We ran DFT-HSE06 on AgO2Tb (R-3m) and found that its lattice thermal conductivity in its best direction at 300 K by the Boltzmann equation in HSE06 is 22.12 W/(m K) and its rise in the lattice thermal conductivity in HSE06 at 300 K with one isotope of each element is 0.8 %.
We ran r2SCAN+rVV10 on Ho3O6Sc (R-3) (remark: 4f moments left out) and found that its net magnetic moment is 0.00 μB/atom.